Computed values

We ran r²SCAN+rVV10 on GaSb(110)/PdSe2(001) and found that its work of separation (WoS) is 0.26 J/m², its shortest distance across the interface is 2.93 angstrom and its interfacial dipole energy is -0.32 eV.
When crystalline Al on amorphous Al2O3 is calculated with DFT-r2SCAN (remark: a learned potential made the glass), the work function of the metal surface exposed by separating the interface is 4.107 eV and the unrelaxed W_sep is 1.372 J/m².